First-principles data

Q: What does r²SCAN+rVV10 shifted to the HSE06 gap give for C14H8Br2O2 (space group P21212, No. 18)?
A: The long-wavelength limit of the optical refractive index n∞ is 1.88, the ε∞ is 3.53, the index of refraction at 589 nm is 1.95, the double refraction at long wavelengths is 0.345, the double refraction for 589 nm light is 0.394 and the Abbe no. is 17.